Simulation summary

According to r2SCAN, VMo₂ (Cmcm) has a vanadium 3d density of states at the Fermi energy per eV per vanadium atom of 0.54 and a molybdenum 4d density of states at the Fermi energy per eV per molybdenum atom of 0.29.
At the r2SCAN level, La₆InAl (P4/mmm) shows a lanthanum 5d density of states at the Fermi energy per eV per lanthanum atom of 1.30, a lanthanum 4f density of states at the Fermi energy per eV per lanthanum atom of 0.14, an indium 5s density of states at the Fermi energy per eV per indium atom of 0.010, an indium 5p density of states at the Fermi energy per eV per indium atom of 0.70 and an aluminum 3p density of states at the Fermi energy per eV per aluminum atom of 0.72.
At the r2SCAN level, YTiIr₂Al (I-4m2) shows an yttrium 4d density of states at the Fermi energy per eV per yttrium atom of 0.71, a titanium 3d density of states at the Fermi energy per eV per titanium atom of 0.96, an iridium 5d density of states at the Fermi energy per eV per iridium atom of 0.33 and an aluminum 3p density of states at the Fermi energy per eV per aluminum atom of 0.64.
According to r2SCAN, Zr2CoZn3 (R-3m) has a zirconium 4d density of states at the Fermi energy per eV per zirconium atom of 0.74, a cobalt 3d density of states at the Fermi energy per eV per cobalt atom of 0.45 and a zinc 3d density of states at the Fermi energy per eV per zinc atom of 0.012.